Simulation summary

bare TiN(100), reaction SiMe2(nOct)(NMe2) → C12H28NSi* + H* (by C-H scission, with the H going to the surface's N; SiMe2(nOct)(NMe2) = (dimethylamino)dimethyl(octyl)silane), 1.78 nm² cell / r²SCAN+rVV10 / length of the new H-N bond in the product: 1.04 Å